Calculated properties

We ran r2SCAN + SOC on BiAl2Se4 (P4/nnc) and found that its undoped carriers of each sign (900 K) is 1.3e+16 per cm³.
When Hf2TiNi2Pd2As4 (Pm) is calculated with r2SCAN + SOC (remark: The undoped crystal's own electrons and holes change the coefficient by 10 μV/K or more up to 10²⁰ per cm³ at 300 K, up to 10²¹ at 600 K and up to 10²¹ at 900 K, and the second set's often at heavier doping and lower temperature too. Those values, of which some even have their sign reversed, hang on the overlap, and on giving electrons and holes the same relaxation time. r2SCAN can close a real gap. HSE06 gives these bands no gap), the undoped carriers of each sign (300 K) is 1.5e+20 per cm³, the undoped carriers of each sign (600 K) is 2.9e+20 per cm³ and the undoped carriers of each sign (900 K) is 5.3e+20 per cm³.
We ran r2SCAN on B6P (R-3m) and found that its Frohlich binding (hole) is 3 meV and its Frohlich binding (electron) is 3 meV.
When SrPdGe3 (I4mm) is calculated with r2SCAN, the electron phonon coupling lambda is 0.51, the three lowest branches share of lambda is 33 %, the superconducting temperature is 1.1 K, the superconducting temperature anisotropic is 1.1 K, the superconducting temperature by McMillan's formula is 1.2 K and the superconducting temperature by Allen and Dynes formula is 1.2 K. In the lab, SrPdGe3 (I4mm) shows a superconducting temperature of 1.49 K (BaNiSn3 type, heat capacity).